DFT results

With r2SCAN with the gap of HSE06, with independent particles, we obtain for Zr3TaO3NS4 (space group C2/m) a maximum principal index of refraction at λ = 532 nm of 3.09.
With r2SCAN with the gap of HSE06, with independent particles, we obtain for AcGaN2 (space group P21/c) a maximum principal index of refraction at λ = 532 nm of 2.67.
With r2SCAN with the gap of HSE06, with independent particles, we obtain for rhombohedral ordered PbZr₀.₇₅Ti₀.₂₅O₃ (space group R3c, #161) a maximum principal index of refraction at λ = 532 nm of 2.46.
Calculations on rhombohedral ordered PbHf₀.₇₅Ti₀.₂₅O₃ (space group R3, #146) with r2SCAN with the gap of HSE06, with independent particles yield a maximum principal index of refraction at λ = 532 nm of 2.46.
Calculations on trigonal CaMg₂P₂ (space group P-3m1, #164) with r2SCAN with the gap of HSE06, with independent particles yield a maximum principal index of refraction at λ = 532 nm of 2.98.
Calculations on monoclinic SnTa₂O₆ (space group P2/c, #13) with r2SCAN with the gap of HSE06, with independent particles yield a maximum principal index of refraction at λ = 532 nm of 2.42.
With r2SCAN with the gap of HSE06, with independent particles, we obtain for orthorhombic LaGaN₂ (space group Pbca, #61) a maximum principal index of refraction at λ = 532 nm of 2.68.